First-principles data

We ran r²SCAN on r²SCAN+rVV10 geometries on a slab model of the orthorhombic Pca21 Hf0.5Zr0.5O2 (111) surface (free-standing, 6 cation layers) (polarization parallel to c, Hf and Zr on alternate planes, 1×2 cell, 2 × (OH⁻ added at the polarization's positive face, H⁺ added at its negative face), 2 La substituting Hf and 1 O vacancy per 91 Å² cell, dopants in the middle layers of the film) (remark: not checked against measurements) and found that its solution energy E_sol of La from hexagonal La2O3, with release of monoclinic HfO2 is 0.773 eV per La.